Computed values

Q: What does RPBE ΔSCF on r²SCAN+rVV10 geometries give for a surface Rh atom (bonded to 9 Rh, and to N of the adsorbate; 0.3 Å above the adsorbate-free surface's top heavy atom; one of 3 alike) beside intact adsorbed ZrCp(NMe2)3 on clean (111) surface of rhodium (θ = 1.01 nm⁻²) (remark: its lab check passed, but had no case like this)?
A: The Rh 3d5/2 binding energy (referenced to the Fermi level, calibrated to one measured line) is 307.15 eV and the Rh 3d5/2 CLS relative to the substrate component is -0.07 eV.